| compound | space group | case | functional | remark | result |
|---|---|---|---|---|---|
| ZrHfO4 | No. 7 | (Sc_Hf + C_O) complex, polar orthorhombic phase, Hf and Zr in alternate (001) planes, charge -1, at a 3-fold site of O, C1 symmetry | HSE06 at r²SCAN's lattice | - | bond length r(C–O) in the defect centre 1.499 Å |
| HfO2 | No. 29 | (V_O + C_O) complex, charge +3, at a 3-fold site of O and a 4-fold site of O, C1 symmetry | PBEsol at r²SCAN's lattice | - | bond length r(C–O) in the defect centre 1.396 Å |
| clean Co(0001) surface | - | C atom (in C5MoO5; bonded to O and Mo, and to 2 Co of the surface) of the adsorbed product of the step Mo(CO)6 → Mo(CO)5* + CO*, coverage 1.19 per nm² | r²SCAN+rVV10 | the product may have lower forms | bond length d(C-O) 1.21 Å; bond length d(C-Mo) 2.12 Å; length of the shortest bond from carbon to surface cobalt 1.97 Å; max. C-Co bond length (adsorbate-substrate) 2.29 Å; height above the topmost non-hydrogen atom of the adsorbate-free surface 1.8 Å |
| bare Al(111) | - | C atom (in C5H7O2; bonded to O and 2 C; one of 2 alike) of the adsorbed product of the step Cu(acac)2 → Cu(acac)* + acac*, coverage 0.91 per nm² | r²SCAN+rVV10 | the product may have lower forms | bond length d(C-O) 1.28 Å; min. C-C bond distance 1.40 Å; longest C-C bond distance 1.49 Å; height above the topmost non-hydrogen atom of the adsorbate-free surface 3.2 Å |
| (101) face of alpha-cristobalite SiO2 carrying 4.9 hydroxyls per square nanometre as single silanols | - | C atom (in a molecule with no bond to the surface; bonded to O and Ru; one of 2 alike) of intact adsorbed RuCpEt(CO)2, coverage 0.61 per nm² | r²SCAN+rVV10 | - | bond length d(C-O) 1.15 Å; bond length d(C-Ru) 1.85 Å; height above the topmost non-hydrogen atom of the adsorbate-free surface 2.7 Å |
| clean Pt(111) surface | - | C atom (in CO; bonded to O, and to 3 Pt of the surface) of the adsorbed product of the step W(CO)6 → W(CO)5* + CO*, coverage 0.94 per nm² | r²SCAN+rVV10 | the program warned about the relaxation's electronic state; the product may have lower forms | bond length d(C-O) 1.18 Å; length of the shortest bond from carbon to surface platinum 2.08 Å; max. C-Pt bond length (adsorbate-substrate) 2.10 Å; height above the topmost non-hydrogen atom of the adsorbate-free surface 1.4 Å |
| clean W(110) surface | - | C atom (bonded to O and Ru, and to 2 W of the surface) of intact adsorbed RuCpEt(CO)2, coverage 0.88 per nm² | r²SCAN+rVV10 | - | bond length d(C-O) 1.28 Å; bond length d(C-Ru) 2.13 Å; length of the shortest bond from carbon to surface tungsten 2.06 Å; max. C-W bond length (adsorbate-substrate) 2.22 Å; height above the topmost non-hydrogen atom of the adsorbate-free surface 1.7 Å |